{"formula": "amorphous 2:3:1 indium-gallium-zinc oxide", "case": "O atom (bonded to 1 In, 1 Ga and 1 Zn; 3.29 Å from the defect) at interstitial H (charge -1; as H on metal; nearest metals Ga at 1.6 Å, Zn at 1.7 Å, Ga at 2.5 Å, Ga at 3.0 Å and In at 3.0 Å)", "xc": "r2SCAN", "remark": "such values missed their lab check; a learned potential made the glass; usually not the lowest form at this charge; includes a lasting rearrangement of the glass", "nuclear quadrupole coupling constant C_Q of ¹⁷O [MHz]": 5.40, "asymmetry parameter of the nuclear quadrupole interaction": 0.27}
{"formula": "Cr + Br dissociation channel of the isolated CrBr molecule", "xc": "CCSD(T)//ωB97X-D3(BJ)", "remark": "not checked against measurements; includes a large, rough spin-orbit shift", "bond dissociation energy (BDE) at 0 K [eV]": 3.31}
{"formula": "amorphous 4:1:1 indium-gallium-zinc oxide", "case": "O atom (neighbours In at 2.06 Å (which has 5 O), In at 2.13 Å (5 O), In at 2.21 Å (5 O), In at 2.45 Å (5 O); 2.4 Å from the defect) at an O vacancy (charge +2; the missing O was bonded to 2 In and 2 Ga; nearest metals Ga at 2.2 Å, In at 2.3 Å, In at 2.5 Å, Ga at 2.8 Å and Zn at 3.3 Å), broadening width 1 eV, energies corrected to reproduce the experimental peak in ZnO", "xc": "r2SCAN with a full core hole", "remark": "not checked against measurements; a learned potential made the glass; includes a lasting rearrangement of the glass", "cross section at the 1st of 3 maxima in the O K-edge NEXAFS spectrum [Mb]": 1.18, "O K-edge absorption cross section at the 2nd of 3 peaks [Mb]": 0.67, "O K-edge NEXAFS cross section at the 3rd of 3 maxima [Mb]": 0.45}
{"formula": "gas-phase reaction BCl2(O2CH) → BHCl2 + CO2", "xc": "transition-state theory on ωB97M(2)//PBE0-D3(BJ)", "remark": "not checked against measurements", "common logarithm of the unimolecular rate coefficient in the high-pressure limit (s⁻¹), 200 °C": -6.2, "common logarithm of the unimolecular rate coefficient in the high-pressure limit (s⁻¹), 300 °C": -3.0, "common logarithm of the unimolecular rate coefficient in the high-pressure limit (s⁻¹), 400 °C": -0.6}
{"formula": "gaseous SnCl2(C2H4)", "case": "name: dichloro(ethylene)tin", "xc": "binary-encounter-Bethe (BEB) theory on Hartree-Fock orbitals with an ωB97M-V threshold", "remark": "not checked against measurements", "maximum total electron-impact ionization cross section [Å²]": 15.3, "electron energy at which the ionization cross section peaks [eV]": 66}
{"formula": "amorphous oxide of Ga and Zn in the atomic ratio 1:2", "case": "O atom (bonded to 1 Ga and 2 Zn; 2.92 Å from the defect) at an O vacancy holding one H (charge -1; as H on metal; the missing O was bonded to 2 Ga and 1 Zn; nearest metals Ga at 1.6 Å, Ga at 1.7 Å, Zn at 2.1 Å, Zn at 2.6 Å and Zn at 3.5 Å)", "xc": "r2SCAN", "remark": "such values missed their lab check; a learned potential made the glass; metals trap two of the electrons, and in HSE06 such forms are almost never as stable as charge +1", "nuclear quadrupole coupling constant C_Q of ¹⁷O [MHz]": 5.40, "asymmetry parameter of the nuclear quadrupole interaction": 0.30}
{"formula": "4H-SiC", "sg": "P63mc", "case": "substitutional arsenic impurity at the silicon site complexed with a substitutional oxygen impurity at the carbon site (As_Si–O_C), 4H polytype, charge +2, spin 1/2, on the hexagonal site of C and the quasi-cubic site of Si, about Cs symmetry, nucleus: C with 4 Si at 1.87 to 1.89 Å, 4.64 Å from the atom with the most spin", "xc": "r2SCAN on HSE06 geometries", "remark": "in a test radical the isotropic part was over 25% off the all-electron value", "isotropic ¹³C hyperfine coupling constant [MHz]": 14.0, "b(¹³C) (where A∥ = a + 2b) [MHz]": 2.64}
{"formula": "gas-phase RuOF4···AlH3 adduct formed prior to ligand exchange to RuH(O)F3 and AlH2F", "case": "in the singlet electronic state", "xc": "ωB97X-D3(BJ)", "entropy with respect to the infinitely separated reactants (298 K, 1 bar) [J/(mol K)]": -119.2, "Hirshfeld charge of the first reactant fragment [e]": 0.25}
{"formula": "HCOOH* → COOH* + H* on W(110)", "xc": "RPBE//rev-vdW-DF2", "forward activation barrier from the adsorbed reactant [eV]": 0.37, "apparent activation energy relative to the gas-phase reactant [eV]": -0.41}
{"formula": "N_O defect in a-In-Ga-Zn-O with a cation ratio of In:Ga:Zn = 3:2:1", "case": "O site originally coordinated by Ga (2.00 Å) and three In (2.15, 2.17 and 2.23 Å)", "xc": "HSE06", "remark": "a learned potential made the glass; not checked against measurements, and a related check on crystals missed; one site in one model", "(+/-) thermodynamic transition level above the valence band edge [eV]": 1.41}
{"formula": "Sn at the Σ7 symmetric tilt grain boundary of bcc Mo with boundary plane (321) and tilt axis [-111]", "case": "1 solute atom per 0.93 nm²", "xc": "r2SCAN", "remark": "not checked against measurements", "segregation energy to the free surface, referenced to a substitutional solute in bulk Mo, most favourable site on either fracture surface (negative favours segregation) [eV]": -2.76}
{"formula": "the gas-phase ion-pair formation e⁻ + Ge(OEt) → Ge⁻ + OEt⁺ (rearranged) + e⁻", "xc": "B2GP-PLYP-D3(BJ)//ωB97X-D3(BJ)", "remark": "not checked against measurements", "thermochemical threshold at 0 K [eV]": 8.88}